Task: estimate the PBEsol ΔSCF on HSE06 geometries result for a Si atom (bonded to 2 Si at 2.38 Å and 1 Ge at 2.56 Å; 2.0 Å from the defect's centre; 0.7 Å into the Si from the interface) at a Si vacancy (charge -1; spin moment 1 μB; 0.7 Å into the Si0.5Ge0.5 from the interface) in a stack of heteroepitaxial Si0.5Ge0.5 on Si(001) constrained to the substrate's in-plane lattice constant (remark: atoms' shifts narrowly missed their lab check; one small model of the interface; the frozen core made Si's shifts 12% too large in test molecules; includes this model's interface dipole).
Answer: initial-state (IS) core-level shift ΔE_IS of Si 2p, with the mean binding energy inside the defect-free Si0.5Ge0.5 taken as zero 0.26 eV

Q: What does r²SCAN ΔSCF give for a nearest-neighbor Pt_Si–Zn_Si pair in diamond cubic silicon (charge 0, atom: Si with 1 Pt at 2.35 Å and 3 Si at 2.37 to 2.38 Å, 2.3 Å from the defect) (remark: such values missed their lab check; one k-point can split like atoms by about 0.3 eV; the frozen core may make Si's shifts 10 to 20% too large)?
A: The initial-state component of the silicon 2p XPS chemical shift, referenced to the defect-free host is 0.35 eV.

Q: What does PBEsol ΔSCF on HSE06 geometries give for a Si atom (bonded to 4 O at 1.61 to 1.63 Å; 5.2 Å from the defect's centre; 1.4 Å into the amorphous SiO2 from the interface) at interstitial H (charge 0; spin moment 1 μB; 0.9 Å into the amorphous SiO2 from the interface) in a stack of SiO2 on Si0.75Ge0.25(001) strained to Si (remark: atoms' shifts narrowly missed their lab check; one small model of the interface; the alloy is an ordered stand-in; the frozen core made Si's shifts 12% too large in test molecules; includes this model's interface dipole)?
A: The initial-state (IS) core-level shift ΔE_IS of Si 2p, with the mean binding energy inside the defect-free Si0.75Ge0.25 taken as zero is 1.52 eV and the core-hole relaxation part of the Si 2p chemical shift with respect to the mean line inside the defect-free Si0.75Ge0.25 is 1.88 eV.